Simulation summary

* HCOOH adsorbed on Ir(111) already carrying 2.9 PF3 adsorbates per square nanometre, slab cell with a surface area of 1.03 nm²: rev-vdW-DF2 shortest O–Ir bond length between adsorbate and surface 2.18 Å, longest intra-adsorbate O-C bond length 1.30 Å, intra-adsorbate C–H bond length 1.10 Å, intra-adsorbate O–H bond length 1.02 Å